DFT results

PET-MAD-S 1.6 (machine-learned potential) gives Mg₂CdZnO₄ (magnesium cadmium zinc oxide) (space group P4/mmm) (pressurized to 12 GPa) a volume of 9.9 Å³ per atom.
MACE-MPA-0 (machine-learned potential) gives ScCu₂AlO₄ (scandium copper aluminum oxide) (space group P3̄m1) a shear modulus (Hill average) of 49.47 GPa, a Young's modulus (Hill average) of 132.3 GPa, an elastic constant C11 of 196.4 GPa, an elastic constant C12 of 74.97 GPa, an elastic constant C13 of 87.52 GPa and an elastic constant C33 of 387.3 GPa.
MACE-MPA-0 (machine-learned potential) gives Ag₂La₂Si₃O₁₀ (space group I4/mmm) (remark: without LO-TO splitting) a highest zone-center phonon of 903 cm⁻¹.
r2SCAN predicts that KCr₃Si₂O₉ (space group Cmcm) has a magnetic moment of 0.00 μB per atom.